When cubic OsSi (osmium monosilicide) (Pm3̄m) (0.2 atomic percent excess osmium) is calculated with RPBE + dilute-defect thermodynamics (remark: the same calculation in r2SCAN missed its lab check on diffusion in compounds; a lower path may exist), the effective activation energy for divacancy-mediated diffusion at 300 °C (formation + migration) is 4.41 eV and the apparent activation energy for interstitial-mediated diffusion at 300 °C, Os interstitial, formation plus migration is 7.58 eV.

We ran LDA on rescaled PBEsol geometries on the (322) surface of Mo (Im-3m) (unreconstructed, vicinal to (211)) (remark: not checked against measurements) and found that its E_vac − E_F is 4.27 eV. Experiment gives Mo (bcc, Im-3m) a work function of 4.6 eV.

We ran ωB97M-V//PBE0-D3(BJ) on the gas-phase reaction B(SMe)3 → B(SMe)2 + SMe (remark: not checked against measurements) and found that its DH_298 (bond dissociation enthalpy) is 416.6 kJ mol⁻¹, its free energy change ΔG for the reaction at 298 K, 1 bar is 358 kJ mol⁻¹, its free energy change ΔG for the reaction at 500 K, 1 bar is 319 kJ mol⁻¹ and its free energy change ΔG for the reaction at 700 K, 1 bar is 280 kJ mol⁻¹.

We ran HSE06-D3(BJ)//r2SCAN+rVV10 on the reaction N-H* + SiH(NMe2)3 → N-SiH(NMe2)2* + HNMe2 (first ligand exchange) on AlN(101̄0) surface with every top-layer Al capped by one NH₂ and every top-layer N capped by one H (surface cell area 0.93 nm²) (remark: not checked against measurements; other bonds change too) and found that its energy change on going from the separated reactants to the separated products is -0.47 eV, its ΔE_rxn from the separated reactants to the adsorbed products, prior to desorption is -0.89 eV and its desorption energy of the volatile product is 0.42 eV.

When an O atom (neighbours Ga at 1.86 Å (which has 3 O), In at 2.05 Å (6 O), In at 2.26 Å (6 O); 3.06 Å from the defect) at an O vacancy holding two H (charge +1; as H2; the missing O was bonded to 2 In, 1 Ga and 1 Zn; nearest metals Ga at 2.0 Å, Zn at 2.6 Å, In at 2.8 Å, In at 3.1 Å and In at 3.6 Å) in amorphous InGaZnO_x (In/Ga/Zn molar ratio 3/2/1) is calculated with r²SCAN (remark: a learned potential made the glass; it may ionize in a larger cell; this form is never the stable one in HSE06), the s-like net spin within the atom's PAW radius is 0.008 electrons and the atomic p spin population (PAW sphere) is 0.044 electrons.

We ran r2SCAN+rVV10//rev-vdW-DF2 on the reaction Ru(C6H6)(chd)* → Ru(chd)* + C6H6* on Ru(10-15) (chd: 1,3-cyclohexadiene) (remark: this method puts whole depositions too far uphill) and found that its surface reaction energy ΔE, each adsorbate in its own cell is -2.04 eV.

We ran PBE0-D3(BJ)//ωB97X-D3(BJ) on dissociative electron attachment to gas-phase SnF(NH₂) yielding Sn(NH₂)⁻ + F (remark: not checked against measurements) and found that its minimum energy thermochemically required for the reaction at 0 K is 4.48 eV.

We ran r2SCAN+rVV10 on a Pca2_1 Hf₀.₅Zr₀.₅O₂ (001) slab in vacuum (6 cation layers) (polarization along c, Hf and Zr on alternating planes, (1×2) surface cell of 53 Å² with 2 OH⁻ bound to the positive side and 2 H⁺ to the negative side) (remark: not checked against measurements) and found that its ⟨M–O⟩ bond length of 2-coordinated O at the positive polar (P⁺) termination is 1.99 angstrom, its average Bader charge of O_2c on the P+ surface is -1.29 e, its ⟨M–O⟩ bond length of 3-coordinated O at the positive polar (P⁺) termination is 2.18 angstrom, its average Bader charge of O_3c on the P+ surface is -1.28 e, its ⟨M–O⟩ bond length of 4-coordinated O at the positive polar (P⁺) termination is 2.23 angstrom and its average Bader charge of O_4c on the P+ surface is -1.38 e.

We ran ωB97X-D3(BJ) on gaseous W(NtBu)(NMe2)2⁺ (doublet, cation of: (tert-butylimido)bis(dimethylamido)tungsten) and found that its zero-point vibrational energy is 7.987 eV.

When the band of the O-H stretch of OH bonded to Si (2 modes per cell) at the reacting site before the step Hf-O-H* + ZrCl4 → Hf-O-ZrCl3* + HCl (earlier: HfCl4 binds at O-H and loses Cl as HCl, then H2O replaces the grafted group's Cl with OH, releasing HCl (three times)) on α-cristobalite SiO₂(101) surface with 4.9 single silanol groups per nm² (1.6 nm² supercell) is calculated with r2SCAN+rVV10 (remark: such values missed their lab check in r2SCAN+rVV10), the ω_harm (lowest mode of the band) is 3777 cm⁻¹, the ν̃_harm of the band's highest-wavenumber component is 3795 cm⁻¹, the ω_harm for an E-field along the surface normal is 3791 cm⁻¹ and the infrared absorption wavenumber (harmonic approx., in-plane field) is 3784 cm⁻¹.

When an O vacancy decorated with H and F near the interface of amorphous Al₂O₃ on amorphous InGaZn₄O₇ (at a depth of 0.2 Å in amorphous Al₂O₃ from interface 1) is calculated with HISS (remark: one site in one model; a nearby site is lower; a lower state of another sort isn't counted; a lower structure may be missing; not checked against measurements), the binding energy (positive if bound) relative to a free H atom and a free F atom (charge +2 before and after) is 8.10 eV, the binding energy (positive if bound) relative to a free H atom and a free F atom (Fermi level at the VBM of amorphous InGaZn4O7) is 8.10 eV and the binding energy (positive if bound) relative to a free H atom and a free F atom (Fermi level at mid-gap of amorphous InGaZn4O7) is 8.10 eV.

We ran r2SCAN+rVV10 on NF₃ on fluorinated alpha-Al₂O₃(0001) with 15.3 bridge-bonded F per nm² (molecular adsorption, coverage 0.73 nm⁻²) and found that its net Bader charge of the adsorbate is 0.00 e and its adsorbate-induced shift of the vacuum level is -0.07 eV.